Simulation summary

Calculations on an isolated TiO₂(100) slab of 6 cation planes built from the α-PbO₂-like Pbcn phase (indexed on a 4.5 × 5.5 × 4.9 Å cell, bare) with one-shot HSE06 on r2SCAN+rVV10 orbitals and geometries (remark: not checked against measurements; one-shot gaps come out too wide in this compound; the k-mesh can miss a band edge) yield an average bulk-based EA of the two surfaces of 4.24 eV.
Calculations on an isolated AlN(112̄0) slab of 10 cation planes built from the P6_3mc wurtzite phase (with 3 H2O taken up on each face per 27 Å² cell) with r2SCAN+rVV10 (remark: not checked against measurements; sensitive to the arrangement of H; the k-mesh can miss a band edge) yield an average bulk-based EA of the two surfaces of 1.29 eV.
With one-shot HSE06 on r2SCAN+rVV10 orbitals and geometries, we obtain for a free-standing (100) film of 6 cation layers cut from monoclinic (P21/c) ZrO2 (with 4 H2O taken up on each face per 28 Å² cell) (remark: not checked against measurements; some molecules are loosely bound and turn easily; sensitive to the arrangement of H; the k-mesh can miss a band edge) an electron affinity from the bulk band edge for the surface with the higher vacuum level of 3.19 eV and an electron affinity (EA) based on the bulk conduction band edge, on the side where the vacuum level is lower of 3.09 eV.
With one-shot HSE06 on r2SCAN+rVV10 orbitals and geometries, we obtain for a free-standing (110) slab of tetragonal (P42/nmc) Hf₀.₅Zr₀.₅O₂ with 8 cation layers (indexed on a 3.6 × 3.6 × 5.2 Å cell, Hf and Zr in alternate planes, with 2 × (O replaced by 2 F) on each face per 26 Å² cell) (remark: not checked against measurements; it may have no barrier to the lower form; only metastable; the k-mesh can miss a band edge) an electron affinity from the bulk band edge for the surface with the higher vacuum level of 2.94 eV and an electron affinity (EA) based on the bulk conduction band edge, on the side where the vacuum level is lower of 2.87 eV.
Calculations on a free-standing α-Al₂O₃(011̄2) thin film (corundum, R3̄c, 8 cation layers) (indexed on a 4.8 × 4.8 × 13.0 Å cell, with 3 H2O taken up on each face per 24 Å² cell) with r2SCAN+rVV10 (remark: not checked against measurements; some molecules are loosely bound and turn easily; sensitive to the arrangement of H; the k-mesh can miss a band edge) yield an average bulk-based EA of the two surfaces of -0.90 eV.
Calculations on a free-standing (111) slab of monoclinic (P21/c) HfO₂ with 5 cation layers (with 1 × (O replaced by 2 F) on each face per 49 Å² cell) with one-shot HSE06 on r2SCAN+rVV10 orbitals and geometries (remark: not checked against measurements; the k-mesh can miss a band edge) yield an average bulk-based EA of the two surfaces of 3.02 eV.
With one-shot HSE06 on r2SCAN+rVV10 orbitals and geometries, we obtain for a free-standing (11-20) film of 10 cation layers cut from wurtzite (P63mc) ZnO (with 2 H2O taken up on each face per 29 Å² cell) (remark: not checked against measurements; sensitive to the arrangement of H; the k-mesh can miss a band edge) an electron affinity from the bulk band edge for the surface with the higher vacuum level of 4.18 eV and an electron affinity (EA) based on the bulk conduction band edge, on the side where the vacuum level is lower of 4.15 eV.
Calculations on a β-Ga₂O₃ film (C2/m phase, (100) orientation, free-standing, 6 cation layers) (indexed on a 12.2 × 3.0 × 5.8 Å cell, 2×1 cell, with 1 × (O replaced by 2 F) on each face per 35 Å² cell) with one-shot HSE06 on r2SCAN+rVV10 orbitals and geometries (remark: not checked against measurements; the k-mesh can miss a band edge) yield an average bulk-based EA of the two surfaces of 6.29 eV.
Calculations on an unsupported (110) slab of rutile GeO₂ (space group P42/mnm) containing 2 cation layers (bare) with one-shot HSE06 on r2SCAN+rVV10 orbitals and geometries (remark: not checked against measurements; the k-mesh can miss a band edge) yield an average bulk-based EA of the two surfaces of 5.46 eV.
Calculations on a free-standing (100) film of 4 cation layers cut from α-PbO2-type (Pbcn) SnO2 (indexed on a 4.7 × 5.7 × 5.2 Å cell, bare) with one-shot HSE06 on r2SCAN+rVV10 orbitals and geometries (remark: not checked against measurements; a one-shot gap may be too wide; the k-mesh can miss a band edge) yield an average bulk-based EA of the two surfaces of 6.63 eV.